Computed values

Calculations on neutral hydrolysis of the Si–C bond of the SiC or SiCO model cluster Si(CH2SiH3)2F-CH2SiH3 in water (3 additional explicit water molecules, pure water, associative mechanism) with ωB97M-V/C-PCM//B3LYP-D4 (remark: this method missed its lab check; the change with temperature is unreliable) yield a per-bond log10 TST rate (rate in s⁻¹) in water alone at T = 80 °C of -16.8 and a per-bond log10 TST rate (rate in s⁻¹) in water alone at T = 160 °C of -12.9.
Calculations on the aqueous oxidation of the Si-Ge bond of Si(GeH3)(OH)2-GeH3 (a cluster model of SiGe) by peracetic acid (3 further explicit waters, etchant at 1 mol/L, multistep oxidation) with PBE0-D3(BJ)/SMD//B3LYP-D4 (remark: this method missed its lab check; the change with temperature is unreliable; ωB97M-V's barriers for Ge and SiGe are far above those from measured etch rates) yield a log10(k_Eyring/s⁻¹) per bond at 80 °C with 1 mol/L etchant of 1.0.
With ωB97M-V/C-PCM//B3LYP-D4, we obtain for aqueous-phase HF2⁻ attack cleaving the Nb–N linkage of the NbO(OH)2-NHNbO(OH)2 cluster representing an oxidized niobium nitride surface (3 additional explicit water molecules, 1 M etchant, pathway in which the metal first binds the incoming group) (remark: this method missed its lab check; the change with temperature is unreliable; the metal has fewer neighbors than in many solids, so may react far more easily than its film; the metal may hold too few waters; ωB97M-V's barriers on metals are below measured ones; forms with a further bridge, which can be much lower, were left out) a log10(k_Eyring/s⁻¹) per bond at 80 °C with 1 mol/L etchant of 5.3.
With r2SCAN-D4/SMD//B3LYP-D4, we obtain for Si(SiH3)3-H + NH3 (Si-H cleavage in water, Si cluster model) (with 3 extra water molecules treated explicitly, 1 mol L⁻¹ etchant, direct pathway involving no adduct) (remark: this method missed its lab check; the change with temperature is unreliable) a log10(k_Eyring/s⁻¹) per bond at 80 °C with 1 mol/L etchant of -12.0.